Computed values

compound  symmetry  case  method  remark  result
non-polar orthorhombic (Pbcn) HfO2 with V on 6.25% of the cation sites and N on 3.12% of the anion sites  -  stress-free, one quasi-random Hf30V2O62N2 cell  HSE06 on r2SCAN+rVV10 geometries  not checked against measurements  energy relative to the polar Pca21 phase -22.4 meV per formula unit
LiYCu2P2  P-3m1  r2SCAN structure  PBEsol + Boltzmann transport with a constant relaxation time  the same calculation in r2SCAN missed its lab check on Hall coefficients for a constant mean free path  ordinary weak-field Hall coefficient at 295 K (negative if electron-like) (field along a) -22.7 ×10⁻¹⁰ m³/C; ordinary weak-field Hall coefficient at 295 K (negative if electron-like) (field along c) 2.50 ×10⁻¹⁰ m³/C; ordinary weak-field Hall coefficient at 295 K (negative if electron-like) (averaged over directions) -14.3 ×10⁻¹⁰ m³/C
gaseous ReO3F⁻  -  doublet, anion of: fluorotrioxorhenium  ωB97X-D3(BJ)  -  zero-point energy 0.291 eV; lowest harmonic wavenumber 166 cm-1; highest harmonic wavenumber 1009 cm-1
hydroxylated m-ZrO2(-111) surface (4.5 bridging OH/nm²)  -  reaction O-H* + Ru(tmm)(CO)3 → O-Ru(CO)3(tmm·H)* (Ru(tmm)(CO)3 = tricarbonyl(trimethylenemethane)ruthenium) at a full inhibitor layer of acetic acid (bound by AcOH + OH* → C2H3O2* + H2O; 4.5 per nm²), less one molecule per cell,, 1.33 nm² cell, gas at 10 Pa  transition-state theory on HSE06-D3(BJ)//r2SCAN+rVV10  not checked against measurements; with estimated vibrations  log10 of the rate constant of the reaction from the adsorbed state in s⁻¹ (250 °C) -7.1
TS of the silylation BBr3(g) + SiH4(g) → BBr2SiH3(g) + HBr(g)  -  singlet path  ωB97X-D3(BJ)  -  B-Br distance (breaking bond) 2.39 Å; B-Br Mayer bond order (breaking bond) 0.58; H-Si distance (breaking bond) 1.97 Å; H-Si Mayer bond order (breaking bond) 0.18; B-Si distance (forming bond) 2.10 Å; B-Si Mayer bond order (forming bond) 0.77
LiF (100) surface  -  reaction Li* + F* + SiCl4(g) → Li vacancy + LiCl(g) + SiFCl3(g) at a top Li atom (originally bonded to 5 F), 1.18 nm² cell  RPBE//r2SCAN+rVV10  r2SCAN+rVV10 missed its lab check on which materials etch  overall reaction energy per atom removed 2.48 eV
amorphous In-Ga-Zn-O (In:Ga:Zn = 5:1:3)  -  In atom (bonded to 4 O; to 5 O without the defect; 2.53 Å from the defect) at an O vacancy (charge 0; the missing O was bonded to 4 In; nearest metals In at 1.8 Å, In at 2.2 Å, In at 2.3 Å, In at 2.5 Å and In at 3.7 Å)  r²SCAN  such values missed their lab check, which had only other elements; a learned potential made the glass  quadrupole coupling C_Q of ¹¹⁵In 311 MHz; field-gradient asymmetry η 0.38
gaseous Rh(NMe2)  -  name: (dimethylamido)rhodium  ωB97M-V//ωB97X-D3(BJ)  -  Rh 4d share of the orbital emptied by vertical ionization 97 %; root-mean-square radius of the orbital emptied by vertical ionization 1.0 Å
the gas-phase abstraction Ru(PhEt)(chd) + CH3 → Ru(cyclo[CH2CHCHCHCHCH])(PhEt) + CH4  -  PhEt: ethylbenzene, chd: 1,3-cyclohexadiene  PBE0-D3(BJ)//ωB97X-D3(BJ)  the same calculation in ωB97M-V missed its lab check on activation energies  activation enthalpy at 298 K (from separated reactants, doublet path) 18.0 kJ/mol
gas-phase reaction AlH(CH3)F → AlH(CH3) + F  -  -  ωB97M-V//PBE0-D3(BJ)  not checked against measurements  reaction enthalpy at 298 K 670.9 kJ/mol
YF3 (010) surface  -  reaction YH2* + F* + SiH4(g) → YH3* + SiH3F(g) at a top Y atom (originally bonded to 8 F), 1.66 nm² cell  rev-vdW-DF2//r2SCAN+rVV10  not checked against measurements  reaction energy of the ligand's uptake 1.26 eV
GeAsSe  Pnna  hydrogen interstitial, with the pure elements as reservoirs  HSE  a lower state may be missing; not checked against measurements  formation energy with Fermi level in mid gap 0.62 eV; most stable charge with Fermi level in mid gap 1 e; formation energy with Fermi level at valence band top (charge +1) -0.53 eV; formation energy with Fermi level at valence band top (charge -1) 2.89 eV
surface reaction TiCpCl3(ads) + Al(CH3)2Cl(ads) → TiCpCl2(ads) + Al(CH3)2Cl2(ads) on Al-terminated Al3Ti(110)  -  -  harmonic transition-state theory on RPBE//rev-vdW-DF2  only an estimate, as no saddle converged  log10 of the backward rate constant in s⁻¹ (300 °C, per site at unit coverages) 2.4
am-InGaZnO4 with a surface OH concentration of 6.9 per nm²  -  Cl atom (bonded to Ta; Cl-Ta 2.35 Å) of intact adsorbed TaCl5, coverage 0.86 per nm²  PBEsol ΔSCF on r2SCAN+rVV10 geometries  its lab check passed, but had no case like this; one small patch, and a learned potential made the glass; the surface is metastable, as it has a lower form; at best metastable, as a reacted form is lower; a bond of the surface opens  core-level Cl 2p3/2 binding energy (from the vacuum level of the adsorbate-free surface, calibrated to one measured line) 203.01 eV
otherwise H-covered GaN(0001)  -  reaction CH3* + H* → CH2* + H2(g) (elimination from an adsorbed fragment; the group's H leaves with the other site's H) at two neighbouring top atoms (Ga-CH3 and Ga-H), H on three top atoms in four, 1.05 nm² cell  r2SCAN+rVV10  -  zero-point correction to the activation barrier -0.11 eV; zero-point correction to the reaction energy (to the separated products) -0.22 eV
clean Mo(110) surface  -  surface Mo atom (bonded to 10 Mo, and to N of the adsorbate; 0.1 Å above the adsorbate-free surface's top heavy atom) beside the adsorbed product of the step NH3 → NH2* + H* (NH3 dissociates at a bond to H), coverage 0.89 per nm²  r2SCAN+rVV10  the product may have lower forms  shortest bond length Mo-Mo 2.70 Å; longest bond length Mo-Mo 3.18 Å; bond length Mo-N (to the adsorbate) 2.16 Å